Computed values

## In4P2AsSb (R3m), neutral P vacancy (site 2 of 2), 32-atom cell
PBE+D3(BJ) results
remark: doubtful
total spin magnetic moment of the cell: 0.481 μ_B
largest single-site spin moment (m_max): 0.051 μ_B

## Al12P9Sb2As (Cm), neutral P vacancy (site 4 of 6), 24-atom cell
DFT (PBE) results
remark: doubtful
total spin magnetic moment of the cell: 0.111 μ_B
largest single-site spin moment (m_max): 0.013 μ_B

## K2WO4 (C2/m), neutral W vacancy, 28-atom cell
r2SCAN+D3(BJ) results
total spin magnetic moment of the cell: 6 μ_B
largest single-site spin moment (m_max): 1.435 μ_B

## Hf₂N₂S (P3̄m1), vanadium dopant on a Hf site, 1-in-12 replacement
DFT (r2SCAN) results
total spin magnetic moment of the cell: 1.004 μ_B
largest single-site spin moment (m_max): 1.048 μ_B

## ScInN2 (R-3m), neutral N vacancy, 28-atom cell
DFT (r2SCAN) results
total spin magnetic moment of the cell: 0.999 μ_B
largest single-site spin moment (m_max): 0.072 μ_B

## pyrochlore Ta₂Pb₂O₇, N dopant on an O site (N_{O}) (4-fold site), 1-in-28 replacement
DFT (PBE) results
total spin magnetic moment of the cell: 1 μ_B
largest single-site spin moment (m_max): 0.423 μ_B

## GeSiO4 (Cmmm), N substituting for O (next to 1 Ge and 2 Si), under +1% of biaxial strain in the (001) plane ({001} on the underlying tetragonal axes), 25% N
DFT (PBE) results
total spin magnetic moment of the cell: 1 μ_B
largest single-site spin moment (m_max): 0.571 μ_B

## H₄SnN₂F₂ (C2/m), neutral F vacancy (V_{F}), 36-atom supercell
vdW-DF results
remark: doubtful: the moment doesn't fit the electron count, so bands are partly filled on this k-mesh
total spin magnetic moment of the cell: 0.876 μ_B
largest single-site spin moment (m_max): 0.370 μ_B

## Ge₂Si (P3m1), neutral Ge vacancy (V_{Ge}) (next to 1 Ge and 3 Si), 24-atom supercell
DFT (PBE) results
remark: doubtful
total spin magnetic moment of the cell: 0.179 μ_B
largest single-site spin moment (m_max): 0.030 μ_B

## Ca₃AsCl₃ (Pm3̄m), O dopant on a Cl site (O_{Cl}), 1-in-12 replacement
WC results
remark: doubtful
total spin magnetic moment of the cell: 0.185 μ_B
largest single-site spin moment (m_max): 0.022 μ_B

## ordered AlP₀.₇₅As₀.₂₅ (R3m), C dopant on an As site (C_{As}), 1-in-4 replacement
DFT (PBE) results
remark: doubtful: the moment doesn't fit the electron count, so bands are partly filled on this k-mesh
total spin magnetic moment of the cell: 0.547 μ_B
largest single-site spin moment (m_max): 0.061 μ_B

## 2H-SiC (P63mc), In substituting for Si, 1 in 18
mBJ results
total spin magnetic moment of the cell: 1 μ_B
largest single-site spin moment (m_max): 0.125 μ_B

## 2H-CuGaO2 (P63/mmc), neutral Cu-on-Ga antisite, 32-atom cell
PBEsol+D3 results
remark: doubtful: the moment doesn't fit the electron count, so bands are partly filled on this k-mesh
total spin magnetic moment of the cell: 1.664 μ_B
largest single-site spin moment (m_max): 0.716 μ_B

## rhombohedral NbLiO₃ (R3c), Mg dopant on a Li site (Mg_{Li}), 1-in-8 replacement
DFT (PBE) results
remark: doubtful
total spin magnetic moment of the cell: 0.333 μ_B
largest single-site spin moment (m_max): 0.080 μ_B

## MnRbCsF₆ (F4̄3m), Sb dopant on a Mn site (Sb_{Mn}), 1-in-4 replacement
DFT (PBEsol) results
total spin magnetic moment of the cell: 9.999 μ_B
largest single-site spin moment (m_max): 3.011 μ_B

## Ge7Si9 (P3m1), P substituting for Si (site 4 of 9), 1 in 27
LAK results
remark: doubtful
total spin magnetic moment of the cell: 0.498 μ_B
largest single-site spin moment (m_max): 0.026 μ_B

## WCoBa₂O₆ (Fm3̄m), Cu dopant on a Co site (Cu_{Co}), 1-in-4 replacement
DFT (PBEsol) results
total spin magnetic moment of the cell: 9.263 μ_B
largest single-site spin moment (m_max): 2.627 μ_B

## β-InSe (P6₃/mmc), Bi dopant on a Se site (Bi_{Se}), 1-in-16 replacement
PBE+D3(BJ) results
remark: doubtful
total spin magnetic moment of the cell: 0.322 μ_B
largest single-site spin moment (m_max): 0.054 μ_B

## Y₂PF₃ (Cmmm), Si dopant on a P site (Si_{P}), 1-in-4 replacement
DFT (r2SCAN) results
total spin magnetic moment of the cell: 1 μ_B
largest single-site spin moment (m_max): 0.228 μ_B

## MgCaF₄ (I4₁md), Au dopant on a Ca site (Au_{Ca}), 1-in-4 replacement
SCAN results
total spin magnetic moment of the cell: 1 μ_B
largest single-site spin moment (m_max): 0.681 μ_B

## ordered Ge₀.₇₅Si₀.₂₅O₂ (C2/m), neutral Ge vacancy (V_{Ge}) (site 1 of 2), 48-atom supercell
r2SCAN+rVV10 results
total spin magnetic moment of the cell: 4 μ_B
largest single-site spin moment (m_max): 0.623 μ_B

## ordered Sn₀.₅Ge₀.₅HfO₃, Nb dopant on a Hf site (Nb_{Hf}) in a sheet, 1-in-6 replacement
optB88-vdW results
total spin magnetic moment of the cell: 1 μ_B
largest single-site spin moment (m_max): 0.585 μ_B

## ordered Ta₁.₅Nb₀.₅O₅ (Amm2), N dopant on an O site (N_{O}) (site 3 of 6), 1-in-20 replacement
DFT (r2SCAN) results
total spin magnetic moment of the cell: 1 μ_B
largest single-site spin moment (m_max): 0.581 μ_B

## ordered W₀.₅Mo₀.₅SeTe (P3m1), Bi dopant on a Te site (Bi_{Te}) (next to 3 W), 1-in-8 replacement
r2SCAN+D3(BJ)-ATM results
remark: doubtful: the moment doesn't fit the electron count, so bands are partly filled on this k-mesh
total spin magnetic moment of the cell: 0.845 μ_B
largest single-site spin moment (m_max): 0.085 μ_B